First-principles data

r2SCAN+rVV10 gives the reaction O-H* + HfCl4 → O-HfCl3* + HCl (first ligand exchange) on hydroxylated monoclinic HfO2(-111), with 2.3 terminal OH, 2.3 bridging OH and 2.3 H2O per nm² (1.31 nm² cell) (remark: other bonds change too) a ΔZPE (separated reactants → separated products) of -0.14 eV. HISS gives O-vacancy defect near the interface between HfO<sub>2</sub> and Ge(001) (0.2 Å into the amorphous HfO2 from interface 2, the lower (001) face of Ge against HfO2, at a site bonded to 2 Ge + 1 Hf) (remark: one site in one model; one charge is only metastable; the same calculation in HSE06 missed its lab check) an ε(-1/-2) − E<sub>VBM</sub>, Ge of 1.07 eV. LAK on r2SCAN geometries gives an In atom (bonded to 5 O and 1 H; to 6 O without the defect; 2.30 Å from the defect) at an O vacancy holding one H (charge +1; as H on metal; the missing O was bonded to 2 In and 1 Ga; nearest metals Ga at 1.8 Å, In at 2.2 Å, In at 2.3 Å, In at 3.6 Å and Ga at 3.7 Å) in In-Ga-Zn oxide (amorphous, 3:2:1 metal atomic ratio) (remark: such values missed their lab check, which had only other elements; a learned potential made the glass) a ¹¹⁵In nuclear quadrupole coupling constant (C_Q) of 203 MHz. r2SCAN+rVV10 predicts that V/Si(100)-p(2×2) (single adatom, clean surface with buckled dimers) (remark: this method missed its lab check on metal adatoms; the adatom is metastable, as it's lower once it enters or rearranges the surface; it lies within the top layers, so is no ordinary adatom; functionals disagree on its spin) has an adatom binding energy relative to the free atom (negative = bound) of -4.315 eV. LAK ΔSCF on r2SCAN geometries predicts that an O atom (neighbours Ga at 1.91 Å (which has 5 O), Ga at 2.02 Å (4 O), In at 2.32 Å (6 O), In at 2.35 Å (6 O); 1.75 Å from the defect) at an O vacancy (charge +2; the missing O was bonded to 3 Ga; nearest metals Ga at 1.6 Å, Ga at 2.3 Å, Ga at 3.0 Å, Ga at 3.2 Å and Ga at 3.3 Å) in In-Ga-Zn oxide (amorphous, 1:4:1 metal atomic ratio) (remark: not checked against measurements; a learned potential made the glass; includes a lasting rearrangement of the glass; without the cell's charged background, about 0.2 eV higher per unit of positive charge) has an O 1s chemical shift in binding energy, referenced to the average of all O sites in the defect-free film of 0.08 eV. PBE0-D3(BJ)/SMD//B3LYP-D4 with no outer waters gives the aqueous conversion of [Cd(C2H3N3)2(H2O)4]²⁺ (octahedral, singlet, ligand bound by 2 ring N, protonated at ring N ×2) to [Cd(C2H3N3)2(H2O)3]²⁺ (trigonal bipyramidal, singlet, ligand bound by 2 ring N, protonated at ring N ×2) (balanced by liquid water; ligand, in any protonation state: 1,2,4-triazole) (remark: not checked against measurements) a standard free energy change ΔG° at 25 °C of 8.4 kJ/mol. LAK on r2SCAN geometries predicts that an O atom (bonded to 4 In at 2.12 to 2.25 Å) in am-In<sub>2</sub>O<sub>3</sub> (defect-free, quenched sample 6) (remark: such values missed their lab check; a learned potential made the glass) has a ¹⁷O NMR quadrupolar coupling parameter C_Q of -2.16 MHz. r2SCAN on HSE06 geometries predicts that beryllium on a lattice site neighboring oxygen on a lattice site in diamond (C) (charge -1, spin 1/2, about Cs symmetry, nucleus: C with 4 C at 1.53 to 1.55 Å, 2.32 Å from the atom with the most spin, mean of 2 alike) has a net spin within the atom's Voronoi cell of 0.039 electrons. PBEsol on r2SCAN geometries predicts that the recoil ejection of O from the surface of initially bare Ru(0001), then modified (added O: 1.3 per nm²) (kick along the outward normal to the O atom, which has 3 O-Ru bonds to the surface and is outermost, 0.76 nm² cell at 0 K) (remark: the same calculation in r2SCAN missed its lab check on differences between elements' cohesive energies) has an energy cost of removing a neutral oxygen atom with all atomic positions fixed of 6.89 eV. optB88-vdW//rev-vdW-DF2 gives the reaction Al(acac)(CH3)* → Al(acac)* + CH3* on Al-terminated NiAl(100) (acac: acetylacetonate) (remark: the same calculation in rev-vdW-DF2 missed its lab check) a barrier height from the adsorbed reactant to the transition state of 1.37 eV. PBE0-D3(BJ)/SMD//B3LYP-D4 with no outer waters predicts that the aqueous conversion of [CoBr(H2O)5]²⁺ (octahedral, singlet) to [CoBr(H2O)5]²⁺ (octahedral, quintet) (remark: not checked against measurements; a species may have a lower form) has a standard free energy change ΔG° at 25 °C of -10.9 kJ/mol. r2SCAN predicts that substitutional nitrogen on the oxygen site neighboring substitutional titanium on the hafnium site in ordered Hf<sub>0.5</sub>Zr<sub>0.5</sub>O<sub>2</sub> (Pc, No. 7) (polar orthorhombic phase, Hf and Zr in alternate (001) planes, charge +1, on the O site with 2 Hf at 2.04 to 2.14 Å and 1 Zr at 2.17 Å) (remark: such values missed their lab check) has an initial-state shift in O 1s core-electron binding energy (ΔCEBE) from its perfect-crystal value, for a single atom 4.8 Å from the defect center of 0.24 eV. r2SCAN+rVV10 predicts that antipolar orthorhombic Pbca Hf<sub>0.5</sub>Zr<sub>0.5</sub>O<sub>2</sub> with cation fractions of 3.12% magnesium and 3.12% tungsten (stress-free, one quasi-random Hf15Zr15MgWO64 cell) has an effective CN of W of 6.6, an average bond length of W of 1.982 Å, an effective CN of O of 3.4 and an average bond length of O of 2.129 Å. r2SCAN+rVV10 gives one F atom on free-standing pristine hexagonal bilayer SiO2 (where it lands) a largest harmonic wavenumber from the guest-only partial Hessian (sheet frozen) of 726 cm⁻¹, a harmonic frequency of the adsorbate's 2nd highest mode (frozen substrate) of 236 cm⁻¹ and a wavenumber of the guest's 3rd highest vibration in the harmonic approximation (sheet immobilized) of 227 cm⁻¹. harmonic transition-state theory on RPBE//rev-vdW-DF2 gives the reaction IrCl(CO)<sub>3</sub>* → IrCl(CO)<sub>2</sub>* + CO* on Al/Ir-terminated IrAl(110) precovered with 5.9 CH<sub>3</sub> per nm² (1.02 nm² cell) (remark: may be too fast, as any rise to the separated fragments isn't counted) a log10 of the forward rate constant in s⁻¹ at 200 °C of 8.3, a log10 of the forward rate constant in s⁻¹ at 300 °C of 9.0, a log10 of the forward rate constant in s⁻¹ at 400 °C of 9.6 and a decadic logarithm of the reactive sticking coefficient at 300 °C in the absence of blocking by the layer of -8.5. PBEsol on rescaled r2SCAN geometries gives (001) cleavage through a layer of substitutional Ir on Mo sites in MoSi<sub>2</sub> (molybdenum silicide) (I4/mmm, No. 139) (C11b structure, 2.44 Ir per nm² or 1 per 4 primitive cells of the plane, neutral cell, cut between atomic planes 1.33 Å apart, with Si outermost on both sides) (remark: not checked against measurements) a change in rigid work of separation per Ir atom relative to the pure crystal of -1.28 eV, a maximum traction under rigid separation (estimated at the r2SCAN peak-traction opening) of 33.6 GPa and a relative change in peak traction compared with the pure crystal, estimated at the r2SCAN peak opening of -6.1 %.